According to r²SCAN+SOC, cubic Ca$_{4}$Ag$_{16}$Bi$_{3}$Sb (P-43m, No. 215) (remark: doubtful: it includes the strain energy of another functional's geometry) has a mixing energy relative to CaAg$_{4}$Bi and CaAg$_{4}$Sb in the F-43m structure of -1.234 meV per atom.